Simulation summary

compound & space group & case & theory & remark & result \\
\hline
alpha-Al2O3 & R-3c & Li on Al's site, net spin 2 μB at charge +2 and 1 μB at charge +1 & r²SCAN + one-dimensional multiphonon theory with HSE06 coupling & the spin is unsure; one charge would lose its carrier to a band; from an extrapolated curve; such values missed their lab check badly, and real capture can be far faster & hole-capture cross section of the +1 charge state at 300 K, direct multiphonon process 1e-23 cm² \\
InGaZnO$_4$ & P2/m, #10 & magnesium dopant on a zinc site next to a nitrogen dopant on an oxygen site, ordered cation arrangement, at the O site with 2 Ga and 2 Zn nearest neighbours, mean distance 1.99 Å, net magnetization 1 μB in charge state +2 and 0 μB in charge state +1, metastable structure in charge state +1 & DD-r²SCAN + one-dimensional multiphonon theory with HSE06 coupling & one charge is never the lowest (negative U); the pair isn't bound at some charges; other routes probably dominate; such values missed their lab check badly, and real capture can be far faster & electron capture cross section by direct multiphonon emission at 300 K for the defect in charge state +2 2.7e-16 cm² \\
zinc blende SiGe & - & hydrogen at an interstitial site next to oxygen at an interstitial site, chemically ordered alloy, total spin moment of 0 μ_B in the +1 charge state and 1 μ_B in the 0 charge state, with the +1 state in a metastable geometry & HSE06 + one-dimensional multiphonon theory & one charge is never the lowest (negative U); such values missed their lab check badly, and real capture can be far faster & hole-capture cross section of the 0 charge state at 300 K, direct multiphonon process 7e-14 cm²; hole-capture cross section of the 0 charge state at 150 K, direct multiphonon process 1.3e-13 cm²; hole-capture cross section of the 0 charge state at 450 K, direct multiphonon process 4.7e-14 cm²; hole capture coefficient C$_p$ at 300 K by direct multiphonon capture, initial charge state 0 1.2e-06 cm³/s; E$_a$ of the hole-capture cross-section σ$_p$(T) around 300 K (initial charge state q = 0) -0.03 eV \\
ZrSiO$_4$ & I4$_1$/amd, #141 & vacant zirconium site, spin state with total moment 0 μB for defect charge -2 and 1 μB for defect charge -3 & HISS + one-dimensional multiphonon theory with HSE06 coupling & a lower electronic state was found; one charge is never the lowest (negative U); the carrier changes its orbital on the way; one vibration describes it poorly; such values missed their lab check badly, and real capture can be far faster & hole-capture cross section of the -3 charge state at 300 K, direct multiphonon process 4.5e-18 cm² \\
wurtzite AlN & P63mc & C on Al's site, net spin 1 μB at charge -2 and 0 μB at charge -3, in a metastable form at charge -2 & DD-r²SCAN + one-dimensional multiphonon theory with HSE06 coupling & one charge is never the lowest (negative U); such values missed their lab check badly, and real capture can be far faster & electron capture cross section by direct multiphonon emission at 300 K for the defect in charge state -2 7.9e-21 cm² \\
GaN & - & arsenic dopant on a nitrogen site next to a vacant nitrogen site, spin state with total moment 1 μB for defect charge +2 and 0 μB for defect charge +1 & r²SCAN + one-dimensional multiphonon theory with HSE06 coupling & one charge is never the lowest (negative U); one charge would lose its carrier to a band; from an extrapolated curve; other routes probably dominate; such values missed their lab check badly, and real capture can be far faster & electron capture cross section by direct multiphonon emission at 300 K for the defect in charge state +2 2.9e-22 cm² \\
HfZrO4 & Pc & interstitial O, net spin 1 μB at charge -1 and 0 μB at charge -2 & r²SCAN + one-dimensional multiphonon theory with HSE06 coupling & one charge is never the lowest (negative U); such values missed their lab check badly, and real capture can be far faster & electron capture cross section by direct multiphonon emission at 300 K for the defect in charge state -1 1.2e-22 cm² \\
4H-SiC & P63mc & B on C's site next to a vacancy of Si, on the hexagonal site of Si and the quasi-cubic site of C, net spin 1 μB at charge +2 and 0 μB at charge +1, in a metastable form at charge +1 & HSE06 + one-dimensional multiphonon theory & it has rearranged away from the named sites; a lower state was found; one charge is never the lowest (negative U); the same atoms are lower as another defect; other routes probably dominate; such values missed their lab check badly, and real capture can be far faster & electron capture cross section by direct multiphonon emission at 300 K for the defect in charge state +2 3.1e-22 cm²; electron capture cross section by direct multiphonon emission at 150 K for the defect in charge state +2 2.3e-22 cm²; electron capture cross section by direct multiphonon emission at 450 K for the defect in charge state +2 8.2e-22 cm²; C$_n$ (300 K, direct multiphonon capture, defect charge q = +2 before capture) 6e-15 cm³/s; E$_σ$ for electron capture near 300 K, initial charge state q = +2 0.04 eV; hole-capture cross section of the +1 charge state at 300 K, direct multiphonon process 1.1e-23 cm² \\